| compound | symmetry | functional | result |
|---|---|---|---|
| AgTe4Se7 | Cm | r2SCAN+rVV10 | average QTAIM charge of Ag 0.37 e; average QTAIM charge of Te 0.66 e; average QTAIM charge of Se -0.43 e |
| Cs2In4O7 | P-31m | r2SCAN meta-GGA | average QTAIM charge of Cs 0.82 e; average QTAIM charge of In 1.88 e; average QTAIM charge of O -1.31 e |
| ScPdGe | P-6m2 | r2SCAN meta-GGA | average QTAIM charge of Sc 1.61 e; average QTAIM charge of Pd -1.01 e; average QTAIM charge of Ge -0.60 e |
| Ta4CTe8 | Pbam | r2SCAN+rVV10 | average QTAIM charge of Ta 1.38 e; average QTAIM charge of C -2.06 e; average QTAIM charge of Te -0.43 e |
| Cu10Sb3 | P6_3/m | r2SCAN meta-GGA | average QTAIM charge of Cu 0.04 e; average QTAIM charge of Sb -0.12 e |
| SrPd4Si4 | P42/nmc | r2SCAN meta-GGA | average QTAIM charge of Sr 1.42 e; average QTAIM charge of Pd -0.69 e; average QTAIM charge of Si 0.33 e |
| Ca2Fe3B5 | C2 | r2SCAN meta-GGA | average QTAIM charge of Ca 1.36 e; average QTAIM charge of Fe 0.04 e; average QTAIM charge of B -0.57 e |
| Cu3AgAu4 | Pmma | r2SCAN meta-GGA | average QTAIM charge of Cu 0.36 e; average QTAIM charge of Ag 0.21 e; average QTAIM charge of Au -0.32 e |
| Ti7SiN8 | Fm-3m | r2SCAN meta-GGA | average QTAIM charge of Ti 1.79 e; average QTAIM charge of Si 3.10 e; average QTAIM charge of N -1.95 e |
| Pt2PdGa | Fmmm | r2SCAN meta-GGA | average QTAIM charge of Pt -0.42 e; average QTAIM charge of Pd -0.08 e; average QTAIM charge of Ga 0.92 e |
| V5Se4S4 | C2/m | r2SCAN meta-GGA | average QTAIM charge of V 1.45 e; average QTAIM charge of Se -0.80 e; average QTAIM charge of S -1.02 e |
| WCoIr2 | Amm2 | r2SCAN meta-GGA | average QTAIM charge of W 1.18 e; average QTAIM charge of Co 0.17 e; average QTAIM charge of Ir -0.67 e |
| Ag2Si2O5 | Pbcn | r2SCAN meta-GGA | average QTAIM charge of Ag 0.65 e; average QTAIM charge of Si 3.34 e; average QTAIM charge of O -1.60 e |
| Fe2NiGe2 | Pmma | r2SCAN meta-GGA | average QTAIM charge of Fe 0.19 e; average QTAIM charge of Ni -0.10 e; average QTAIM charge of Ge -0.14 e |
| chalcopyrite copper aluminum disulfide | I-42d | r2SCAN meta-GGA | average QTAIM charge of Cu 0.53 e; average QTAIM charge of Al 2.34 e; average QTAIM charge of S -1.43 e |
| Sr2CaNbO6 | P2_1/c | r2SCAN meta-GGA | average QTAIM charge of Sr 1.63 e; average QTAIM charge of Ca 1.57 e; average QTAIM charge of Nb 2.86 e; average QTAIM charge of O -1.28 e |
| Zn2OS | I-42d | r2SCAN meta-GGA | average QTAIM charge of Zn 1.12 e; average QTAIM charge of O -1.27 e; average QTAIM charge of S -0.98 e |
| La6MnGe2S14 | P3 | r2SCAN meta-GGA | average QTAIM charge of La 1.95 e; average QTAIM charge of Mn 1.23 e; average QTAIM charge of Ge 1.44 e; average QTAIM charge of S -1.13 e |
| Dy2OS2 | P21/c | r2SCAN meta-GGA | average QTAIM charge of Dy 2.05 e; average QTAIM charge of O -1.41 e; average QTAIM charge of S -1.34 e |
| cesium tetrachlorocuprate | Pnma | r2SCAN+U+rVV10 | average QTAIM charge of Cs 0.88 e; average QTAIM charge of Cu 0.96 e; average QTAIM charge of Cl -0.68 e |
| chromium pentafluoride | C2/c | r2SCAN+U+rVV10 | average QTAIM charge of Cr 2.47 e; average QTAIM charge of F -0.49 e |
| TaCrIr2 | P4/mmm | r2SCAN meta-GGA | average QTAIM charge of Ta 1.56 e; average QTAIM charge of Cr 0.90 e; average QTAIM charge of Ir -1.23 e |
| Hf2Ni | C2/m | r2SCAN meta-GGA | average QTAIM charge of Hf 0.85 e; average QTAIM charge of Ni -1.70 e |
| LaAu2Sn | Fm-3m | r2SCAN meta-GGA | average QTAIM charge of La 1.63 e; average QTAIM charge of Au -0.91 e; average QTAIM charge of Sn 0.18 e |
| Ba2La(CO3)3F | P21/m | r2SCAN meta-GGA | average QTAIM charge of Ba 1.70 e; average QTAIM charge of La 2.31 e; average QTAIM charge of C 2.35 e; average QTAIM charge of O -1.32 e; average QTAIM charge of F -0.83 e |
| MgPd6Si4 | P-6m2 | r2SCAN meta-GGA | average QTAIM charge of Mg 1.64 e; average QTAIM charge of Pd -0.62 e; average QTAIM charge of Si 0.51 e |
| Bi6PuO12 | P-1 | r2SCAN+U | average QTAIM charge of Bi 1.94 e; average QTAIM charge of Pu 2.70 e; average QTAIM charge of O -1.19 e |
| HoPSe4 | P-1 | r2SCAN+rVV10 | average QTAIM charge of Ho 1.89 e; average QTAIM charge of P 0.51 e; average QTAIM charge of Se -0.60 e |
| La3IrIn3Ge2 | P-62m | r2SCAN meta-GGA | average QTAIM charge of La 1.40 e; average QTAIM charge of Ir -1.61 e; average QTAIM charge of In 0.07 e; average QTAIM charge of Ge -1.39 e |
| MnPtGa | P-62m | r2SCAN meta-GGA | average QTAIM charge of Mn 0.90 e; average QTAIM charge of Pt -1.32 e; average QTAIM charge of Ga 0.42 e |
| Nb3MoRu | Cmcm | r2SCAN meta-GGA | average QTAIM charge of Nb 0.64 e; average QTAIM charge of Mo -0.53 e; average QTAIM charge of Ru -1.39 e |
| Fe3PdP8 | P2/m | r2SCAN meta-GGA | average QTAIM charge of Fe 0.39 e; average QTAIM charge of Pd 0.01 e; average QTAIM charge of P -0.15 e |